Computed values

barium lead tantalum oxide (BaPbTa2O6) in Cmmm, No. 65, N substituting for O (6-fold site), 1 in 18 by vdW-DF-C09 (remark: doubtful: it includes the strain energy of another functional's geometry) -> energy of substitution 1.87 eV
In4Ga3BP8 in P2, neutral O interstitial, 32-atom cell by r2SCAN+D3(BJ)-ATM -> calculated maximum bandgap in the neighbourhood of the Fermi energy 1.267 eV, calculated E_gap (HOMO-LUMO) 1.267 eV
Hf-Pd-Cu compound HfPdCu in P4/mmm, No. 123, (110) facet, 9.5 Å film by HSE06 -> calculated energy band gap 0.00 eV
hafnium zinc oxide (Hf3ZnO) in Cmcm, No. 63 by MACE-MPA-0 (machine-learned potential) -> shear modulus (VRH average) 65.34 GPa, Hill Young's modulus EH 172.8 GPa, highest zone-center phonon frequency of the computed cell 333.0 cm⁻¹, Poisson's ratio νH in the Hill approximation 0.323, longitudinal sound velocity vl (polycrystalline) 4.456 km s⁻¹, transverse wave speed cT in a polycrystalline solid 2.280 km s⁻¹